Simulation summary

## SiC3 (P-4m2)
GFN1-xTB (tight binding) results
volume per atom: 8 Å³/atom

## InCu<sub>7</sub>O<sub>4</sub> (C2/m), +3.6% biaxial strain parallel to (001)
PBE results
volume per atom: 15 Å³/atom